Calculated properties

## monoclinic CrPdCl₆ (C2, no. 5)
r2SCAN+U results
remark: the magnetic order is undecided
largest atomic moment: 2.71 μB
magnetisation: 0.12 T
lead of parallel spins over the best other order: -18 meV per magnetic atom

## infinite-layer FeSrO₂ (P4/mmm, no. 123), transition: Néel
PBE force theorem, mean field results
mean-field Néel temperature by the force theorem: 1060 K